Computed values

HSE06-D3(BJ)//r2SCAN+rVV10 run on methylated amorphous SiO2 (a model of SiOCH), with 2.8 Si-CH3 and 1.4 OH per nm², carrying the product of O-H* + Ru(dmpd)2 → O-Ru(dmpd)* + Hdmpd, reaction Ru(dmpd)* + H2 → RuH* + Hdmpd, 1.45 nm² cell (remark: not checked against measurements; a spin crossing wasn't calculated; one patch of a glass that a learned potential made; the precursor's own reaction is doubtful; the slab may have a lower form) finished: surface reaction barrier starting from the adsorbed state = 0.35 eV, energy of the transition state with respect to the separated reactants = -0.19 eV
r2SCAN+rVV10 run on clean (100)-oriented TiN surface, reaction C2H5S* → C2H5* + S* at a full inhibitor layer of diethyl disulfide (bound by Et2S2 → 2 C2H5S*; 2.8 per nm²), surface cell area 1.78 nm² (remark: this method missed its lab check on layers' densities and losses; a lower path may exist) finished: kinetic barrier = 1.93 eV
optB88-vdW//r2SCAN+rVV10 run on amorphous HfO2 with 6.7 OH per nm², reaction Si3H8 → SiH(SiH3)2* + H*, 1.19 nm² cell (remark: r2SCAN+rVV10 missed its lab check on barriers; one patch of a glass that a learned potential made) finished: surface reaction barrier starting from the adsorbed state = 1.20 eV, energy of the transition state with respect to the separated reactants = 0.32 eV